Computed values

According to HSE06 (relaxed in HSE06), interstitial O in amorphous In-Zn-O with an In/Zn atomic ratio of 2/1 (at a site where it rests at charge 0 as a peroxide ion, with O bonded to In at 2.21 Å, In at 2.37 Å, and O bonded to In at 2.18 Å, In at 2.18 Å) (remark: a learned potential made the glass; not checked against measurements, and a related check on crystals missed; the RPA puts such levels lower in energy; one site in one model; includes a lasting rearrangement of the glass) has a transition level below conduction band (0/-2) of 0.61 eV.
According to DD-RSH-CAM, the point defect W_i in molybdenite (MoS2) (P6_3/mmc) (remark: a lower state may be missing; spin-orbit coupling matters here, and is left out; less sure for a partly filled d or f shell; a charge may not be stable; this method missed its lab check) has a transition level below conduction band (-1/-2) of 0.06 eV.
At the DD-PBE0 level, O interstitial in amorphous In-Ga-Zn-O (In:Ga:Zn = 3:2:1) (at a site where it rests at charge 0 as a peroxide ion, with O bonded to Ga at 1.89 Å, Ga at 2.06 Å, and O bonded to Ga at 2.08 Å, In at 2.15 Å, In at 2.34 Å) (remark: a learned potential made the glass; not checked against measurements, and a related check on crystals missed; a single hole may be bound too weakly; one site in one model) shows a transition level below conduction band (-1/-2) of 1.70 eV and a transition level above valence band (-1/-2) of 1.70 eV.
According to HSE06, an O vacancy in amorphous In-Sn oxide (In:Sn = 1:1) (mean over sites) (remark: a learned potential made the glass; not checked against measurements; the RPA puts such levels lower in energy; some of its traps are shallow in r2SCAN, and may ionise in a larger cell) has a transition level below conduction band (+2/0) of -0.40 eV, a transition level below conduction band (+2/0, after any downhill hop at each charge) of -0.52 eV and a transition level below conduction band (+2/0, with both charges kept at one site) of -0.15 eV.
According to HSE06 (relaxed in HSE06), Cl on O's site in amorphous In-Ga-Zn oxide (In:Ga:Zn = 3:1:1) (at an O site originally bonded to In at 2.06 Å, In at 2.06 Å, In at 2.17 Å) (remark: a learned potential made the glass; not checked against measurements; one site in one model; one of its charges may have a lower form; includes a lasting rearrangement of the glass) has a transition level below conduction band (+1/-1) of -0.66 eV.
According to HSE06 (relaxed in HSE06), O interstitial defect in a low-density amorphous InGaZnO4 network (4.75 g cm⁻³) (at a site where it rests at charge 0 as a peroxide ion, with O bonded to Ga at 1.90 Å, In at 2.28 Å, and O bonded to Zn at 2.15 Å, In at 2.25 Å, In at 2.26 Å) (remark: a learned potential made the glass; not checked against measurements, and a related check on crystals missed; the RPA puts such levels lower in energy; one site in one model; includes a lasting rearrangement of the glass) has a transition level below conduction band (0/-2) of 1.35 eV.
At the HISS level, Cl on O's site in amorphous Ga-Zn oxide (Ga:Zn = 1:2) (mean over sites) (remark: a learned potential made the glass; not checked against measurements; some of its traps are shallow in r2SCAN, and may ionise in a larger cell) shows a transition level below conduction band (+1/-1) of -0.10 eV.
According to DD-PBE0, interstitial O in amorphous In-Ga-O with an In/Ga atomic ratio of 1/1 (at a site where it rests at charge 0 as a peroxide ion, with O bonded to Ga at 1.91 Å, In at 2.38 Å, and O bonded to In at 2.12 Å, In at 2.13 Å) (remark: a learned potential made the glass; not checked against measurements, and a related check on crystals missed; one site in one model) has a transition level below conduction band (0/-2) of 1.10 eV and a transition level above valence band (0/-2) of 2.39 eV.
At the HISS level, interstitial H in amorphous In-W-O with an In/W atomic ratio of 5/1 (165-atom sample no. 1) (remark: a learned potential made the glass; not checked against measurements) shows a transition level below conduction band (+1/-1, between each charge's most stable site, counting only the hydride at -1) of -0.37 eV and a transition level below conduction band (+1/-1, between each charge's most stable site) of 0.01 eV.
According to HSE06, N occupying the oxygen site in amorphous 5:1:3 In-Ga-Zn oxide (at an O site originally bonded to Zn at 1.91 Å, Zn at 1.99 Å, In at 2.25 Å) (remark: a learned potential made the glass; not checked against measurements, and a related check on crystals missed; the RPA puts such levels lower in energy; one site in one model) has a transition level below conduction band (+1/-1) of 0.30 eV.
At the HSE06 level, O interstitial in amorphous In-Ga-Zn-O (In:Ga:Zn = 4:1:1) (at a site where it rests at charge 0 as a peroxide ion, with O bonded to Zn at 2.08 Å, In at 2.16 Å, and O bonded to In at 2.18 Å, In at 2.31 Å, Zn at 2.36 Å) (remark: a learned potential made the glass; not checked against measurements, and a related check on crystals missed; a single hole may be bound too weakly; one site in one model) shows a transition level below conduction band (-1/-2) of 1.06 eV and a transition level above valence band (-1/-2) of 1.14 eV.
According to DD-PBE0, interstitial O in amorphous Ga-Zn-O with an Ga/Zn atomic ratio of 1/1 (at a site where it rests at charge 0 as a peroxide ion, with O bonded to Ga at 1.92 Å, Ga at 1.93 Å, and O bonded to Zn at 2.04 Å, Zn at 2.13 Å) (remark: a learned potential made the glass; not checked against measurements, and a related check on crystals missed; a single hole may be bound too weakly; one site in one model; may include the glass's own relaxation; a lower form of another sort isn't counted) has a transition level below conduction band (0/-1) of 1.44 eV and a transition level above valence band (0/-1) of 2.66 eV.
At the HSE06 level, H interstitial in amorphous In-Mg-Zn-O (In:Mg:Zn = 3:1:2) (mean over sites) (remark: a learned potential made the glass; not checked against measurements; the RPA puts such levels lower in energy; some of its traps are shallow in r2SCAN, and may ionise in a larger cell) shows a transition level below conduction band (+1/-1) of -0.73 eV and a transition level below conduction band (+1/-1, after any downhill hop at each charge) of -0.75 eV.
According to DD-RSH-CAM, the point defect As_i in ordered Hf0.5Zr0.5O2 (Cmmm) (remark: a lower state may be missing; a charge may not be stable; this method missed its lab check) has a transition level below conduction band (-3/-4) of 0.77 eV.
At the HISS level, V_O in amorphous In-Ge-O (In:Ge = 5:1 at. ratio) (mean over sites) (remark: a learned potential made the glass; not checked against measurements; some of its traps are shallow in r2SCAN, and may ionise in a larger cell; leaves out sites that trap nothing; at some sites another trap is over 1 eV lower) shows a transition level below conduction band (+2/0) of -0.11 eV, a transition level below conduction band (+2/0, after any downhill hop at each charge) of -0.23 eV and a transition level below conduction band (+2/0, with both charges kept at one site) of 0.05 eV.
According to HSE06 (relaxed in HSE06), F on O's site in amorphous Ga2O3 (at an O site originally bonded to Ga at 1.84 Å, Ga at 1.84 Å, Ga at 1.91 Å) (remark: a learned potential made the glass; not checked against measurements; one site in one model; one of its charges may have a lower form; may include the glass's own relaxation; the ion has left its site, so it's more like an interstitial near a neutral vacancy; includes a lasting rearrangement of the glass) has a transition level below conduction band (+1/-1) of 0.06 eV.
According to HSE06, self-trapped holes (a peroxide at charge +2) in amorphous Ga-Zn oxide (Ga:Zn = 2:1) (mean over sites at the top of the valence band) (remark: a learned potential made the glass; not checked against measurements, and a related check on crystals missed) has a transition level below conduction band (+2/0) of 2.41 eV and a transition level above valence band (+2/0) of 0.69 eV.
At the HSE06 level, the point defect Bi_Si in orthorhombic Si2ON2 (Cmc2_1) (remark: spin-orbit coupling matters here, and is left out; the host's gap may be too narrow; this method missed its lab check) shows a transition level below conduction band (-3/-4) of 0.70 eV.
According to HSE06, H interstitial in amorphous In-Sn-Zn-O (In:Sn:Zn = 1:1:1) (mean over samples) (remark: a learned potential made the glass; not checked against measurements; the RPA puts such levels lower in energy; some of its traps are shallow in r2SCAN, and may ionise in a larger cell) has a transition level below conduction band (+1/-1, between each charge's most stable site) of -0.75 eV.
According to HISS, V_O in amorphous In-Ga-Zn-O (In:Ga:Zn = 2:1:1 at. ratio) (mean over sites) (remark: a learned potential made the glass; not checked against measurements; some of its traps are shallow in r2SCAN, and may ionise in a larger cell) has a transition level below conduction band (+2/0) of 0.01 eV.
According to DD-PBE0, H interstitial in amorphous In-Ga-Sn-O (In:Ga:Sn = 4:1:1) (mean over sites) (remark: a learned potential made the glass; not checked against measurements; some of its traps are shallow in r2SCAN, and may ionise in a larger cell) has a transition level below conduction band (+1/-1) of -0.75 eV and a transition level below conduction band (+1/-1, after any downhill hop at each charge) of -0.73 eV.
According to r²SCAN, Cl occupying the oxygen site in amorphous 1:1:2 In-Ga-Zn oxide (at an O site originally bonded to Zn at 1.94 Å, Zn at 2.00 Å, In at 2.12 Å, Ga at 2.14 Å) (remark: a learned potential made the glass; not checked against measurements; one site in one model; one of its charges may have a lower form; includes a lasting rearrangement of the glass) has a transition level below conduction band (+1/-1) of -1.10 eV.
At the HISS level, fluorine incorporated in place of oxygen in an amorphous In-Ga-O network (In-to-Ga ratio of 3 to 1) (at an O site originally bonded to Ga at 1.82 Å, In at 2.23 Å, In at 2.24 Å) (remark: a learned potential made the glass; not checked against measurements; one site in one model; one of its charges may have a lower form) shows a transition level below conduction band (+1/-1) of -1.36 eV.
According to HISS, interstitial O in amorphous In-Ga-O with an In/Ga atomic ratio of 2/1 (at a site where it rests at charge 0 as a peroxide ion, with O bonded to Ga at 2.07 Å, In at 2.31 Å, In at 2.55 Å, and O bonded to In at 2.14 Å, In at 2.19 Å) (remark: a learned potential made the glass; not checked against measurements, and a related check on crystals missed; a single hole may be bound too weakly; one site in one model) has a transition level below conduction band (0/-1) of 0.66 eV.